Calculated properties

[r2SCAN shifted to the HSE06 gap] trigonal Sr3PuRe2N8 in P-3m1, No. 164: calculated absorption onset relative to the band gap = 0.09 eV, direct optical absorption onset E_onset at 10 μm⁻¹ = 2.82 eV, direct absorption coefficient at 589 nm = 0.00 per μm, ideal solar cell efficiency η (thickness L = 0.5 μm, direct absorption) = 17.1 %
[r²SCAN] monoclinic AuP2 in C2/c, No. 15: nearest-neighbour P–P distance = 2.21 angstrom, NN Au–P separation = 2.47 angstrom
[r2SCAN+rVV10] monoclinic C14H6Cl2F4N6 in P2_1/c, No. 14: E_hull = 345 meV per atom, energy of cohesion = 5.09 eV per atom, density ρ = 1.89 g/cm³
[r²SCAN] orthorhombic La2PtGa3 in Pmm2, No. 25: second-order elastic constant C44 = 34.1 GPa, second-order elastic constant C55 = 26.7 GPa, second-order elastic constant C66 = 35.7 GPa
[r²SCAN] trigonal Cs3YTa2O8 in P-3m1, No. 164: electron effective mass = 0.49 m₀
[r2SCAN+rVV10] trigonal CsNaNbBr6 in P-31c, No. 163: mh (∥ ab) = 4.4 m₀, hole effective mass along the c axis = 21 m₀
[r2SCAN+rVV10] monoclinic Ca3Mg2Sb4 in C2/m, No. 12: interband imaginary permittivity ε″ at 0.5 eV = 3.2, interband imaginary permittivity ε″ at 0.75 eV = 1.6, interband imaginary permittivity ε″ at 1 eV = 1.5, interband imaginary permittivity ε″ at 1.25 eV = 1.5, interband imaginary permittivity ε″ at 1.5 eV = 2.0, interband imaginary permittivity ε″ at 2 eV = 4.4
[r²SCAN] tetragonal Mn2CoIr9 in P4/mmm, No. 123: Co NQCC (absolute value) = 14.4 MHz, highest NQR transition frequency for Co = 3.08 MHz
[r²SCAN] monoclinic Ag3Mg2SnS6 in C2/m, No. 12: ρλ figure of merit along the worst transport axis = 36.4 ×10⁻¹⁶ Ω m²
[r2SCAN+rVV10] hexagonal PdSn6Bi2 in P-62m, No. 189: width of the energy range where the principal components of Re ε differ in sign = 0.00 eV, absorptive part ε2 of the interband dielectric function averaged from 800 to 2500 nm = 89
[r2SCAN+rVV10 shifted to the HSE06 gap] orthorhombic KHg(CN)2I in Cmcm, No. 63: direct optical absorption onset E_onset at 1 μm⁻¹ = 3.73 eV, calculated absorption onset relative to the band gap = 0.18 eV, direct optical absorption onset E_onset at 10 μm⁻¹ = 4.10 eV, direct absorption coefficient at 589 nm = 0.00 per μm, ideal solar cell efficiency η (thickness L = 0.5 μm, direct absorption) = 0.4 %
[r²SCAN] monoclinic CsNaF3 in C2/m, No. 12: calculated VBM–CBM gap = 1.07 eV